{"formula": "monoclinic Ca2Ni5B4", "sg": "C2/m", "xc": "r²SCAN", "C46 [GPa]": -18.8}
{"formula": "NbOBr2", "sg": "C2", "xc": "r2SCAN+rVV10", "C46 [GPa]": -3.0}
{"formula": "Nb3Sb", "sg": "Pm-3n", "xc": "r²SCAN", "C11 [GPa]": 331, "C12 [GPa]": 105, "C44 [GPa]": 72.9}
{"formula": "trigonal BaMo(PO4)2", "sg": "P-3", "xc": "r2SCAN+U", "C11 [GPa]": 111, "C12 [GPa]": 16.9, "C13 [GPa]": 35.9, "C33 [GPa]": 83.0, "C44 [GPa]": 20.6, "C14 [GPa]": 5.3}
{"formula": "tetragonal CrNi2Pt", "sg": "I-4m2", "xc": "r²SCAN", "C11 [GPa]": 279, "C12 [GPa]": 159, "C13 [GPa]": 151, "C33 [GPa]": 317, "C44 [GPa]": 131, "C66 [GPa]": 159}
{"formula": "orthorhombic Hf3NbGa2", "sg": "Cmmm", "xc": "r²SCAN", "C44 [GPa]": 67.5, "C55 [GPa]": 92.3, "C66 [GPa]": 52.9}
{"formula": "C16H12Cd3N2O16", "sg": "P-1", "xc": "r2SCAN+rVV10", "C24 [GPa]": 2.4, "C25 [GPa]": -0.5, "C26 [GPa]": 11.2, "C34 [GPa]": -4.8, "C35 [GPa]": -5.0, "C36 [GPa]": 9.1}
{"formula": "monoclinic ordered YGe0.5Si0.5", "sg": "P2_1/m", "xc": "r²SCAN", "C44 [GPa]": 93.0, "C55 [GPa]": 65.7, "C66 [GPa]": 53.6, "C15 [GPa]": -11.7, "C25 [GPa]": 16.5, "C35 [GPa]": 0.2}
{"formula": "triclinic Mg2Zr5O12", "sg": "P-1", "xc": "r²SCAN", "C24 [GPa]": 8.8, "C25 [GPa]": -12.6, "C26 [GPa]": -0.9, "C34 [GPa]": -1.6, "C35 [GPa]": 5.9, "C36 [GPa]": -21.6}
{"formula": "orthorhombic HfTa3Ni2", "sg": "Fmm2", "xc": "r²SCAN", "C11 [GPa]": 339, "C12 [GPa]": 141, "C13 [GPa]": 128, "C22 [GPa]": 279, "C23 [GPa]": 217, "C33 [GPa]": 269}
{"formula": "rhombohedral Sr3Y(BO3)3 (BOYS)", "sg": "R-3", "xc": "r²SCAN", "C11 [GPa]": 107, "C12 [GPa]": 35.1, "C13 [GPa]": 30.2, "C33 [GPa]": 131, "C44 [GPa]": 46.2, "C14 [GPa]": -6.9}
{"formula": "hexagonal Rb3Os2Br9", "sg": "P6_3/mmc", "xc": "r2SCAN+rVV10", "C11 [GPa]": 35.1, "C12 [GPa]": 12.8, "C13 [GPa]": 8.6, "C33 [GPa]": 34.9, "C44 [GPa]": 6.4}
{"formula": "monoclinic ZnSnSbP", "sg": "Cc", "xc": "r2SCAN+rVV10", "C44 [GPa]": 45.3, "C55 [GPa]": 45.4, "C66 [GPa]": 23.3, "C15 [GPa]": 0.2, "C25 [GPa]": 0.0, "C35 [GPa]": 0.0}
{"formula": "orthorhombic SrMg4Ni", "sg": "Pmma", "xc": "r²SCAN", "C11 [GPa]": 55.0, "C12 [GPa]": 33.5, "C13 [GPa]": 23.2, "C22 [GPa]": 55.7, "C23 [GPa]": 28.1, "C33 [GPa]": 50.6}
{"formula": "monoclinic K2Co(SeO4)2·6H2O", "sg": "P2_1/c", "xc": "r2SCAN+U", "C46 [GPa]": -0.2}
{"formula": "orthorhombic Ni3S2 (trinickel disulfide)", "sg": "Cmcm", "xc": "r²SCAN", "C11 [GPa]": 232, "C12 [GPa]": 72.2, "C13 [GPa]": 98.8, "C22 [GPa]": 234, "C23 [GPa]": 98.9, "C33 [GPa]": 241}
{"formula": "monoclinic double perovskite Sr2MnTeO6", "xc": "r2SCAN+U", "C11 [GPa]": 223, "C12 [GPa]": 88.9, "C13 [GPa]": 108, "C22 [GPa]": 210, "C23 [GPa]": 87.1, "C33 [GPa]": 210}
{"formula": "kovdorskite (Mg2(PO4)(OH)·3H2O)", "xc": "r²SCAN", "C44 [GPa]": 39.5, "C55 [GPa]": 34.1, "C66 [GPa]": 37.0, "C15 [GPa]": 4.2, "C25 [GPa]": 8.0, "C35 [GPa]": 9.1}
{"formula": "monoclinic Ti2TeSe6", "sg": "C2/m", "xc": "r2SCAN+rVV10", "C46 [GPa]": 18.8}
{"formula": "tetragonal Cu2HgO4", "sg": "I4_1/a", "xc": "r²SCAN", "C16 [GPa]": 10.7}
{"formula": "triclinic CuIn3Se5", "sg": "P1", "xc": "r2SCAN+rVV10", "C44 [GPa]": 16.3, "C55 [GPa]": 27.4, "C66 [GPa]": 27.5, "C14 [GPa]": 1.1, "C15 [GPa]": 0.6, "C16 [GPa]": -0.4}
{"formula": "orthorhombic YMg5Au2", "sg": "Immm", "xc": "r²SCAN", "C11 [GPa]": 60.8, "C12 [GPa]": 48.4, "C13 [GPa]": 62.2, "C22 [GPa]": 106, "C23 [GPa]": 35.6, "C33 [GPa]": 104}
{"formula": "hexagonal Sc3Zr3RhTe2", "sg": "P-62m", "xc": "r²SCAN", "C11 [GPa]": 164, "C12 [GPa]": 81.5, "C13 [GPa]": 56.9, "C33 [GPa]": 150, "C44 [GPa]": 62.1}
{"formula": "Ba5Bi2P", "sg": "C2/c", "xc": "r2SCAN+rVV10", "C11 [GPa]": 37.0, "C12 [GPa]": 19.5, "C13 [GPa]": 15.2, "C22 [GPa]": 31.4, "C23 [GPa]": 20.6, "C33 [GPa]": 53.2}
{"formula": "Sr(IO3)2", "sg": "P-1", "xc": "r²SCAN", "C45 [GPa]": -2.6, "C46 [GPa]": -1.0, "C56 [GPa]": 0.6}
{"formula": "triclinic K4SnSb2F14", "sg": "P-1", "xc": "r²SCAN", "C24 [GPa]": -2.7, "C25 [GPa]": 0.5, "C26 [GPa]": -0.7, "C34 [GPa]": -3.9, "C35 [GPa]": -2.1, "C36 [GPa]": -1.4}
{"formula": "monoclinic NaBaSbS3", "sg": "P2_1/c", "xc": "r2SCAN+rVV10", "C44 [GPa]": 21.8, "C55 [GPa]": 17.8, "C66 [GPa]": 15.6, "C15 [GPa]": 7.2, "C25 [GPa]": 0.9, "C35 [GPa]": 0.1}
{"formula": "triclinic Mg4In7Sn", "sg": "P-1", "xc": "r²SCAN", "C11 [GPa]": 62.7, "C12 [GPa]": 36.4, "C13 [GPa]": 35.9, "C22 [GPa]": 62.4, "C23 [GPa]": 41.2, "C33 [GPa]": 59.8}
{"formula": "tetragonal Sr2Pd3ZnGe4", "sg": "P-4m2", "xc": "r²SCAN", "C11 [GPa]": 136, "C12 [GPa]": 46.7, "C13 [GPa]": 73.1, "C33 [GPa]": 129, "C44 [GPa]": 38.0, "C66 [GPa]": 21.2}
{"formula": "perovskite strontium ferrate(IV)", "xc": "r2SCAN+U", "C11 [GPa]": 285, "C12 [GPa]": 104, "C44 [GPa]": 111}
{"formula": "NbRhZn", "sg": "P-62m", "xc": "r²SCAN", "C11 [GPa]": 312, "C12 [GPa]": 170, "C13 [GPa]": 140, "C33 [GPa]": 268, "C44 [GPa]": 47.2}
{"formula": "monoclinic AgPO4", "sg": "C2/c", "xc": "r²SCAN", "C46 [GPa]": 4.6}